Formula, Case, Functional, Remark, Oxygen-17 quadrupolar coupling C_Q [MHz]
amorphous InGaZnO4 with a low mass density of 4.75 g cm⁻³, "O atom (bonded to 2 In and 2 Zn; 3.48 Å from the defect) at an O vacancy (charge +2; the missing O was bonded to 3 In and 1 Ga; nearest metals In at 2.0 Å, Ga at 2.2 Å, In at 2.4 Å, In at 2.8 Å and Zn at 3.5 Å)", LAK on r2SCAN geometries, such values missed their lab check; a learned potential made the glass, 3.04